ordered Sr0.5Ca0.5GeSe2 (space group P2/m, monoclinic) / r²SCAN / shortest bond length from Ca to its first coordination sphere 2.983 Å / distance from calcium to the furthest atom in its first coordination sphere 2.990 Å
tilasite (CaMgAsO4F) / r²SCAN / shortest bond length from Ca to its first coordination sphere 2.240 Å / distance from calcium to the furthest atom in its first coordination sphere 2.634 Å